First-principles data

[optPBE-vdW] Cu2MnSiS3Se (Cm), at 5 GPa: magnetic moment = 0.62 μB/atom
[rev-vdW-DF2] SnV3S5Te3 (P3m1): magnetic moment = 0.19 μB/atom